Calculated properties

Formula & Space group & Method & Remark & Calculated band gap E$_{g}$ [eV] & experiment \\
\hline
Se & C222$_{1}$ & rev-vdW-DF2 & doubtful: it relaxed to a cell whose proportions differ from the given one's by over 8% & 0.86 & Se (hexagonal, P3121): band gap 1.74 eV (300 K, direct) \\